Simulation summary

G0W0@r²SCAN, before the exciton gives orthorhombic LaScO3 (space group Pnma, orthorhombic) a computed fundamental gap from G0W0 without electron–hole interaction of 6.99 eV.
hybrid DFT (HSE06) predicts that Ag4 As1 Hg4 O16 V3 (space group Cmc21, orthorhombic) has a computed Eg of 2.73 eV.
hybrid DFT (HSE06) predicts that Mg3BiN (space group Pm-3m) has a computed Eg of 1.28 eV.
hybrid DFT (HSE06) gives CdTa2O6 (space group P-31m) a computed Eg (direct) of 5.05 eV, a computed band gap in the presence of spin-orbit coupling of 5.04 eV, a crystal density of 8.18 g/cm3 and an energy above the lowest-energy combination of other phases of 22 meV per atom.
hybrid DFT (HSE06) predicts that F3 Li7 O2 (space group I4/mmm, tetragonal) has a computed Eg of 6.42 eV.
DFT (r2SCAN) gives In2 Na1 Sc3 Se6 (space group Cmcm, orthorhombic) a net magnetization of 0.00 μB/atom.
r²SCAN+rVV10 gives KInGe4Se9S (space group C2) a net magnetization of 0.00 μB/atom.
DFT (r2SCAN) gives Ag1 O8 Sc1 Se2 (space group C2/m, monoclinic) a ΔEf of -1.32 eV per atom.
DFT (r2SCAN) predicts that ordered Mg0.5Zn0.5O (space group Pna21, orthorhombic) has an energy separation to the next conduction band at the CBM of 4.19 eV, a minimum energy spacing between the highest and second-highest valence bands near the band edge of 0.00 eV, a minimum eigenvalue of the hole effective-mass tensor of 3.40 m0, a maximum eigenvalue of the hole effective-mass tensor of 4.52 m0, an abs(Ev↑ − Ev↓) of 0.00 eV and a separation ΔE between the top valence band and the next lower band at the hole band edge of 0.02 eV.
r²SCAN+rVV10 predicts that Cs2 F4 O3 W1 (space group Cc, monoclinic) has a ΔEf of -2.59 eV per atom.
DFT (r2SCAN) gives Al1 Li2 Ru1 (space group Fm-3m, cubic) a ΔEf of 0.09 eV per atom.
DFT (r2SCAN) gives Mg3BN3 (space group P4/mmm) a net magnetization of 0.00 μB/atom.
DFT (r2SCAN) gives Cu2BeSiS4 (space group I-42m) a ΔEf of -0.70 eV per atom.
DFT (r2SCAN) gives Ca4 K2 Na1 O20 Re4 Tl1 (space group Pmma, orthorhombic) a crystal density of 4.42 g/cm3, an energy above the lowest-energy combination of other phases of 22 meV per atom and a cohesive energy (E_coh) of 5.40 eV per atom.
r²SCAN+U gives F8 Fe8 Mg3 O32 S8 Ti1 (space group P1, triclinic) a crystal density of 3.37 g/cm3 and an energy above the lowest-energy combination of other phases of 85 meV per atom.
DFT (r2SCAN) predicts that the (110) surface of PtGeSe (space group P213) has a surface energy per unit area of 1.25 J m⁻².